crystal	space group	method	volume-normalized absorption cross section of a small nanosphere in water (400–700 nm) [μm²/μm³]	volume-normalized absorption cross section of a small nanosphere in water (700–1350 nm) [μm²/μm³]
BaZnGe	P63/mmc	r²SCAN	14	4.1
hexagonal La₃RhPdPtSn₃	P-6	r²SCAN	13	3.6
Ni2PdSb	Pmmn	r²SCAN	19	7.3
monoclinic LaMg₃Cu	P2₁/m	r²SCAN	20	3.9
cubic NiRhCuIn	F-43m	r²SCAN	21	5.2
CuAgZn6	Pmm2	r²SCAN	9.3	5.0
tetragonal CrMn₂Ni₉	P4/mmm	r²SCAN	9.9	5.0
hexagonal CoNi₇	P-6m2	r²SCAN	13	3.4
La4AsSe3	I4/mmm	r2SCAN+rVV10	15	29
cubic CaPtBi	F-43m	r2SCAN+rVV10	14	13
monoclinic Rh₄Sn₃Bi	Pm	r²SCAN	16	4.4
orthorhombic BaCu₄Ge₂	Cmmm	r²SCAN	24	9.7
trigonal LaMgIrO₆	P312	r²SCAN	29	2.9
Sr3Ni4Sb4	I-43m	r²SCAN	20	9.2
cubic PdAu	Pm-3m	r²SCAN	22	4.9
tetragonal LaRh₄Sn₆	I-42m	r²SCAN	11	4.3
orthorhombic CaMgPdGa₂	Imm2	r²SCAN	22	5.1
monoclinic SrY₅Te₆	C2/m	r2SCAN+rVV10	19	24
monoclinic Cu₃Ag	C2/m	r²SCAN	30	1.0
monoclinic Zr₈Co₂Rh	C2/m	r²SCAN	12	3.9
tetragonal AcTl₂O	P4/nmm	r2SCAN+rVV10	20	4.8
Ca2Au6Si3	P-62m	r²SCAN	24	4.6
tetragonal Sc₂Mg₂Pd	I4/mmm	r²SCAN	23	5.5
orthorhombic TiNbZnSn	Pmmm	r²SCAN	16	6.4
YZrGe4	Amm2	r²SCAN	13	4.2
cubic Ni₄AuSe₈	F-43m	r²SCAN	22	6.1
cubic TiAgZn₂	Fm-3m	r²SCAN	17	6.0
orthorhombic Zr₂Be₂Zn	Cmmm	r²SCAN	16	4.5
Ti5VC5	C2/m	r²SCAN	13	5.2
tetragonal BaPdGa₂Ge	I4mm	r²SCAN	17	7.1
rhombohedral Fe₃InSnS₂	R-3m	r²SCAN	16	6.3
Ga4BiSb2Te	I-42m	r2SCAN+rVV10	7.5	10